Within harmonic transition-state theory on rev-vdW-DF2, the reaction Rh(Me-amd)(CO)2* + O* → Rh(CO)2* + CH3NC(CH3)(O)NCH3* on Rh(111) (Me-amd: N,N'-dimethylacetamidinate) (remark: this method missed its lab check on barriers; only an estimate, as no saddle converged) is found to have a log10 of the forward reaction rate per site in s⁻¹ at unit coverages and 200 °C of -6.9, a log10 of the forward reaction rate per site in s⁻¹ at unit coverages and 300 °C of -3.6, a log10 of the forward reaction rate per site in s⁻¹ at unit coverages and 400 °C of -1.2 and a log10 of the reverse rate coefficient in s⁻¹ per surface site at 300 °C, for unit coverages of the reacting species of 5.8. Within harmonic transition-state theory on RPBE//rev-vdW-DF2, the reaction CH3C(CH)N* → CH3CN* + CH* on Mo(110) is found to have a log10 k_fwd (s⁻¹) at 200 °C of 6.4, a log10 k_fwd (s⁻¹) at 300 °C of 7.6, a log10 k_fwd (s⁻¹) at 400 °C of 8.4 and a log10 of the reverse rate coefficient in s⁻¹ per surface site at 300 °C, for unit coverages of the reacting species of 0.8.